Simulation summary

neutral C atom interacting with a neutral Sr atom in vacuum, energy: CM frame, scattering: classical, potential: repulsive part, state: lowest found by scalar-relativistic MP2 (remark: not checked against measurements) -> diffusion cross-section Q⁽¹⁾ at E = 100 eV 2.53 Å², diffusion cross-section Q⁽¹⁾ at E = 300 eV 1.45 Å², diffusion cross-section Q⁽¹⁾ at E = 1000 eV 0.655 Å², diffusion cross-section Q⁽¹⁾ at E = 3000 eV 0.280 Å²
gaseous ZrMeCl3 by PBE0-D3(BJ) -> electric dipole moment 1.32 D, E_HOMO -8.56 eV, calculated frontier orbital energy gap 6.29 eV, ZPVE 99.1 kJ/mol, molar entropy under standard conditions of pressure, 298 K 389 J/(mol K), harmonic frequency of the strongest IR band 408 cm⁻¹
BaNb7O9 (No. 123), r2SCAN-optimized geometry by LAK -> Sharvin conductance per unit area through the (001) plane 0.112 ×10¹⁵ S/m², Sharvin conductance per unit area through the (100) plane 0.318 ×10¹⁵ S/m², Sharvin conductance per unit area through the (110) plane 0.304 ×10¹⁵ S/m², Sharvin conductance per unit area through the (101) plane 0.303 ×10¹⁵ S/m², Sharvin conductance per unit area through the (111) plane 0.298 ×10¹⁵ S/m²
bare AlN(10-10) surface, C atom (in CH3; bonded to 3 H, and to Al of the surface) of reacted AlMe2Cl (split into CH3AlCl (on Al and N) and CH3 (on Al)), θ = 1.08 nm⁻² by HSE06 ΔSCF on r2SCAN+rVV10 geometries (remark: not checked against measurements; other products may be lower) -> chemical shift of the carbon 1s binding energy relative to carbon bound to 3 H and Al in vapour-phase dimethylaluminium chloride -2.47 eV
a-InGaZnO (In:Ga:Zn = 2:1:1), O atom (bonded to 1 In, 1 Ga and 1 Zn; 2.93 Å from the defect) at an O vacancy holding two H (charge +2; as one H on metal and a hydroxyl; the missing O was bonded to 4 In; nearest metals In at 2.0 Å, In at 2.3 Å, In at 2.4 Å, In at 2.7 Å and In at 3.6 Å) by LAK on r2SCAN geometries (remark: such values missed their lab check; a learned potential made the glass) -> ¹⁷O quadrupolar coupling constant C_Q 2.10 MHz
splitting of surface-bound SiHI into surface-bound SiI and one hydrogen adatom on the silicon/titanium-terminated (131) face of C54 TiSi2 (a-axis shortest, c-axis longest) by rev-vdW-DF2 (remark: not checked against measurements; the surface itself rearranges) -> reaction energy for separately adsorbed reactants and products 0.64 eV
orthorhombic Pbcn HfO2, in-plane cell vectors of the polar phase's (001) plane scaled by +1% biaxial strain, own orientation of lowest energy by r2SCAN+rVV10 -> Bader charge of Hf (average) 2.75 e, Bader charge of O (average) -1.37 e
gaseous Cu(OAc)2⁻, singlet, rearranged, anion of: bis(acetato)copper by ωB97X-D3(BJ) -> Hirshfeld charge of the copper atom 0.31 e